Calculated properties

formula, system, functional, remark, ¹⁷O QCC (C_Q) [MHz]
low-density a-InGaZnO4 (ρ = 5.53 g/cm³), "O atom (bonded to 1 In, 1 Ga and 1 Zn; 3.30 Å from the defect) at an O vacancy holding one H (charge -1; as H on metal; the missing O was bonded to 2 In and 1 Zn; nearest metals Zn at 1.7 Å, In at 1.7 Å, In at 2.3 Å, Zn at 3.2 Å and In at 3.3 Å)", HSE06 on r²SCAN geometries, "such values missed their lab check; a learned potential made the glass; metals trap two of the electrons, and in HSE06 such forms are almost never as stable as charge +1", 4.29